Cs2KH6N3 (space group Cm, No. 8) by revTPSS -> electron effective mass m* 0.43 mₑ
ordered Mg0.25Cd0.75Se0.75S0.25 (space group R3m, No. 160) by r2SCAN -> electron effective mass m* 0.15 mₑ
Bi3AlSe6 (space group R3m) by rVV10 (remark: doubtful) -> electron effective mass m* 0.17 mₑ
BSiSbN4 (space group R3) by MS0 -> electron effective mass m* 0.65 mₑ
AlGeP (space group R3m, No. 160) by r2SCAN -> electron effective mass m* 0.28 mₑ
Cd3In2GaSb3S3 (space group Cm, No. 8) by HSE06 -> electron effective mass m* 0.09 mₑ
ordered GaAlTe1.5Se1.5 (space group Cm, No. 8) by r2SCAN+rVV10 (remark: doubtful) -> electron effective mass m* 0.36 mₑ
Li5HBr3F (space group Cm, No. 8) by PBEsol (remark: doubtful) -> electron effective mass m* 1.17 mₑ
HfMn2O6 (space group P-31m, No. 162) by PBEsol (remark: not the ground state; doubtful) -> electron effective mass m* 2.73 mₑ
NaAlTe2 (space group P-3m1, No. 164) by BEEF-vdW -> electron effective mass m* 0.34 mₑ
SrInAlSe4 (space group P4/nbm) by TASK -> electron effective mass m* 0.28 mₑ
MgSc2GeN4 (space group I-42m, No. 121) by PBEsol -> electron effective mass m* 0.40 mₑ